β-Si3N4(0001) covered with NH2 (6.0 nm⁻²) and NH (6.0 nm⁻²), band of the rock of CH3 bonded to C (mixed with the C-C stretch of CH2 bonded to C and Si; skeletal bend at Si bonded to C, two Cl and N; the higher in wavenumber of 2 such; one mode per cell) at the reacting site after the step N-H* + Si(nPr)Cl3 → N-Si(nPr)Cl2* + HCl, 1.5 nm² surface cell; PBEsol (remark: such values missed their lab check in r2SCAN+rVV10; the product may have lower forms); harmonic wavenumber: 1067 cm-1
amorphous SiO2 surface with 4.1 OH groups per nm², band of the rock of CH3 bonded to C (the 2nd highest in wavenumber of 3 such; 3 modes per cell) at the reacting site before the step O-H* + O-Hf(NEtMe)3* → (O)2Hf(NEtMe)2* + HNEtMe (earlier: Hf(NEtMe)4 binds at O-H and loses NEtMe as HNEtMe), 1.5 nm² surface cell; r2SCAN+rVV10 (remark: such values missed their lab check in r2SCAN+rVV10; one small patch, and a learned potential made the glass); harmonic wavenumber (intensity-weighted mean): 892 cm-1; harmonic wavenumber with D in place of H: 731 cm-1
(-111) facet of monoclinic HfO2 hydroxylated to 2.3 terminal and 2.3 bridging OH sites per nm², band of the O-H stretch of hydrogen-bonded OH bonded to two Hf (one mode per cell) at the reacting site before the step OH* + aniline → NHPh* + H2O, 1.3 nm² surface cell; PBEsol (remark: such values missed their lab check in r2SCAN+rVV10); harmonic wavenumber: 2687 cm-1
Si(110) covered with hydrogen except at the reacting site, band of the wag of SiH2 bonded to Cl and Ge (one mode per cell) at the reacting site after the step SiH2Cl2(g) → SiH2Cl* + Cl* (at two bonded surface atoms (bare Ge and bare Ge)), 1.3 nm² surface cell; r2SCAN+rVV10 (remark: the product may have lower forms); harmonic wavenumber: 802 cm-1; harmonic wavenumber with D in place of H: 598 cm-1